compound; symmetry; case; method; result; experiment
ordered RaSr0.5Ca0.5Br4; C2/m, no. 12; under uniaxial strain of +1% in the [010] direction; r²SCAN; "unit cell dimension a 17.51 Å; lattice constant b 5.473 Å; lattice parameter c 9.299 Å; density ρ 4.608 g/cm3; mean nearest-neighbour distance 3.165 Å; shortest Sr–neighbor distance in the first coordination shell 3.123 Å"; -
TiNbVW; F-43m, no. 216; -; r²SCAN; "unit cell dimension a 6.335 Å; density ρ 9.811 g/cm3; mean nearest-neighbour distance 2.743 Å; shortest W–neighbor distance in the first coordination shell 2.743 Å; longest W–neighbour distance in the first coordination sphere 2.743 Å"; -
In2Al4P3As3; P3m1, no. 156; -; r²SCAN; "unit cell dimension a 4.035 Å; lattice parameter c 19.92 Å; density ρ 3.875 g/cm3; mean nearest-neighbour distance 2.428 Å"; -
W2IrPt; Pmmm, no. 47; -; r²SCAN; "unit cell dimension a 2.734 Å; lattice constant b 4.024 Å; lattice parameter c 5.479 Å; density ρ 20.80 g/cm3; mean nearest-neighbour distance 2.692 Å"; -
CuF2; Cmce, no. 64; -; r2SCAN+D3(BJ); "unit cell dimension a 5.150 Å; lattice parameter c 4.680 Å; density ρ 5.027 g/cm3; mean nearest-neighbour distance 1.898 Å; mean nearest-neighbour (NN) distance of copper for a coordination number of 4 1.898 Å"; CuF2 (P21/c): density = 4.85 g/cm³
CdMgZnTe3; Cm, no. 8; -; GGA-PBEsol; "unit cell dimension a 7.764 Å; lattice constant b 13.43 Å; lattice parameter c 4.459 Å; density ρ 5.105 g/cm3; mean nearest-neighbour distance 2.686 Å; mean nearest-neighbour (NN) distance of zinc for a coordination number of 4 2.644 Å"; -
ordered GeS0.4Se0.4Te0.2; R3m, no. 160; -; r²SCAN; "unit cell dimension a 3.910 Å; lattice parameter c 53.41 Å; density ρ 5.021 g/cm3; mean nearest-neighbour distance 2.617 Å"; -
PbSi3C3Sn; Pm; -1% biaxial strain in the (001) plane; r²SCAN; "unit cell dimension a 6.106 Å; lattice constant b 3.190 Å; lattice parameter c 6.482 Å; density ρ 5.868 g/cm3; mean nearest-neighbour distance 1.981 Å; shortest Sn–neighbor distance in the first coordination shell 2.233 Å"; -